Simulation summary

Co₂Sn₃ (No. 116), -1% biaxial strain in the (001) plane by MACE-MPA-0 (machine-learned potential) -> total energy per atom referenced to zero strain 2.052 meV atom⁻¹, mean in-plane stress σ∥ (positive = tensile) -1.835 GPa